Computed values

formula & system & method & remark & result \\
\hline
hydroxylated wurtzite ZnO(0001) (5.6 bridging OH/nm²) & O atom (in C2H3O2; bonded to C, and to Zn of the surface; one of 2 alike) of the adsorbed product of the step OH* + AcOH → OAc* + H2O, adsorbed at an areal density of 0.92/nm² & r2SCAN+rVV10 & the slab has an unscreened polarization field; the product may have lower forms & bond length O-C 1.26 Å; bond length O-Zn (to the surface) 1.98 Å; height above the adsorbate-free surface's top heavy atom 0.6 Å \\
hydroxylated α-Al2O3(0001) surface with 15.3 bridging OH groups per nm² & O atom (in a molecule with no bond to the surface; bonded to C and Hf; one of 4 alike) of intact adsorbed Hf(OtBu)4, adsorbed at an areal density of 0.73/nm² & r2SCAN+rVV10 & - & bond length O-C 1.41 Å; bond length O-Hf 1.92 Å; height above the adsorbate-free surface's top heavy atom 4.4 Å \\